DFT results

- NaSe (C2/m, monoclinic), at the lattice parameters of NaS: LC-ωPBE calculated band gap 6.77 eV
- Li₂PtO₃ (C2/m, monoclinic), ε = +2.25% along [100], all other strain components zero: r²SCAN average nearest-neighbor distance 2.063 angstrom, shortest Pt nearest-neighbour distance 2.033 angstrom, maximum distance from Pt to its first-shell neighbors 2.040 angstrom
- Zn₂AsN₃ (Cmc2₁, orthorhombic): r²SCAN+D3(BJ) calculated band gap 1.96 eV
- CuScTe2 (R3m): r²SCAN (remark: without LO-TO splitting) highest-frequency Γ mode without LO–TO splitting 290 1/cm
- Ta₃Nb₂Mo (Cmmm, orthorhombic): r²SCAN volume per atom 17.5 Å³ per atom
- CsCl-type InLa (Pm-3m): AM05 volume per atom 30.1 Å³ per atom
- Pd₂CdCu₃ (P4/mmm, tetragonal): r²SCAN ΔHf -0.10 eV per atom
- BaTiN2 (I-42d), at 20 GPa: HSE calculated minimum direct band gap 2.885 eV
- Ca₂HfZrP₄ (P2/m, monoclinic): rev-vdW-DF2 density of states N(E) averaged over approximately EF ± 0.4 eV 0.150 states/eV per atom
- LiGePSe (R3m, rhombohedral): r²SCAN hole effective mass (harmonic mean over directions) 0.415 m₀
- cubic CsCdCl₃, +4.5% (001) biaxial strain: GGA-PBEsol (remark: without LO-TO splitting) highest-frequency Γ mode without LO–TO splitting 270 1/cm
- CuPt-ordered Ga₂PAs: r²SCAN θD from elastic constants 396.6 K
- In₇Sn₂ (P-31m, trigonal), biaxially strained by +1.6% in the (11-20) plane, cell otherwise fixed: HSE calculated band gap 0.00 eV
- NbBiO₅ (P4/n, tetragonal): r²SCAN average electron effective mass 0.46 m₀
- CdCu₂SnTe₃Se (Cm, monoclinic): HSEsol calculated minimum direct band gap 0.674 eV
- SrCaF₄ (I4₁/amd, tetragonal): r²SCAN lowest ω_opt(Γ) (< 0 if imaginary) 119.1 1/cm, average high-frequency dielectric constant 2.179, polarization-averaged long-wavelength refractive index 1.476, Δn (ne − no) -0.001
- BaSr₂CaSe₄ (P2/m, monoclinic): GLLB-SC calculated band gap 4.15 eV
- Cr₂AlB (P6₃/mmc, hexagonal), [11-20] axis strained uniaxially by +0.8%: LDA volume per atom 10.8 Å³ per atom
- TaGe₂ (I4/mcm, tetragonal): vdW-DF3-opt2 ΔHf -0.02 eV per atom
- ThOsH₆ (R-3m, rhombohedral), +3% (10-10) biaxial strain: HSE calculated band gap 3.08 eV
- ZrTiMoN₃ (P312, trigonal): GGA-PBEsol (remark: without LO-TO splitting) highest-frequency Γ mode without LO–TO splitting 588 1/cm
- FePdPt₂ (P4/mmm, tetragonal): EAM (force field) K0 260 GPa
- KTlIn2Cl4 (P2/m), on the lattice of RbTlIn2Cl4: r²SCAN lowest ω_opt(Γ) (< 0 if imaginary) -47.15 1/cm, average high-frequency dielectric constant 3.777, polarization-averaged long-wavelength refractive index 1.944
- Li₂TaNbO₆ (P1, triclinic): r²SCAN ΔHf -2.82 eV per atom